DFT results

Calculations on substitutional Sn on the Al site (Sn<sub>Al</sub>) in hexagonal AlAu [P-6m2, #187] (site fraction 1/12) with HSE (remark: doubtful) yield a substitution energy of 0.9 eV.

Calculations on Pb substituting for Ba in BaSr3O4 [Cmmm] (1 in 4) with optB88-vdW yield a calculated largest energy gap near the Fermi level of 2.578 eV and a calculated HOMO-LUMO gap of 2.578 eV.

Calculations on substitutional Pd on the Pt site (Pd<sub>Pt</sub>) in rhombohedral In<sub>4</sub>CuPt<sub>2</sub> [R-3m, #166] (site fraction 1/8) with optB88-vdW (remark: doubtful: it includes the strain energy of another functional's geometry) yield a substitution energy of 0.2 eV.

Calculations on a neutral Pt vacancy (next to 4 Ga and 8 Pt) in TaPt6Ga [P4/mmm] (32-atom cell, from the pure elements) with GGA-PBEsol yield a defect formation enthalpy ΔH<sub>f</sub> of 1.3 eV.

With GGA-PBEsol, we obtain for a sheet of W<sub>2</sub>SeTe<sub>3</sub> (remark: doubtful) an ionisation energy of 4.7 eV.

With r2SCAN+rVV10, we obtain for neutral interstitial O (O<sub>i</sub>) in monoclinic Nb<sub>2</sub>PdS<sub>2</sub>Se<sub>4</sub> [C2/m, #12] (27-atom supercell) a maximum host-atom displacement Δr<sub>max</sub> of 0.600 Å.

Calculations on orthorhombic NiYLa<sub>2</sub>(100) [Pnma, #62] (10.4 Å thick layer) with HSE yield a calculated band-gap energy of 0.0 eV.

Calculations on orthorhombic NiVNb<sub>2</sub> [Ama2, #40] with SOGGA yield a mean atomic volume of 15 Å3/atom.

Calculations on WAl5 [C2/c] with AM05 yield a near-Fermi-level density of states (DOS, window half-width ≈ 0.4 eV) of 0.267 states/eV per atom.

Calculations on tetragonal Fr<sub>2</sub>PoCl<sub>4</sub>Br<sub>2</sub>(101) [I4/mmm, #139] (12.4 Å thick layer) with HSE yield an ionisation energy of 6.9 eV.

With optPBE-vdW, we obtain for substitutional Ti on the Ta site (Ti<sub>Ta</sub>) (next to 8 Mo and 6 Ta) in tetragonal Mo<sub>5</sub>Ta<sub>3</sub> [I4mm, #107] (site fraction 1/12) a near-Fermi-level density of states (DOS, window half-width ≈ 0.4 eV) of 0.584 states/eV per atom.

Calculations on substitutional Cl on the Se site (Cl<sub>Se</sub>) in monoclinic GeSe<sub>2</sub> [C2/m, #12] (site fraction 1/24) with LDA (remark: doubtful: it includes the strain energy of another functional's geometry) yield a substitution energy of -0.2 eV.

With PBEsol+DMFT, we obtain for monoclinic Zn<sub>3</sub>NiY [P2<sub>1</sub>/m, #11] a largest persistent d-electron local moment in the paramagnet of 0.045 μ_B, an instantaneous d-shell moment (maximum over sites) of 0.918 μ_B and a quasiparticle mass enhancement of 1.069.

Calculations on the (11-20) surface of RuAgCu2 [P3m1] (6.6 Å film) with BEEF-vdW (remark: doubtful: it includes the strain energy of another functional's geometry) yield a surface energy per unit area of 1.3 J/m^2.

Calculations on substitutional Ru on the Ir site (Ru<sub>Ir</sub>) in hexagonal Ir<sub>3</sub>Zr<sub>5</sub> [P6<sub>3</sub>/mcm, #193] (site fraction 1/12) with PET-OMat-S (machine-learned potential) yield a substitution energy of 0.9 eV.

With r²SCAN, we obtain for substitutional Pb on the As site (Pb<sub>As</sub>) in orthorhombic KCsAs<sub>2</sub>P [Fmmm, #69] (site fraction 1/12) a total spin moment per cell of 1 μ_B and a highest spin moment of any atom of 0.127 μ_B.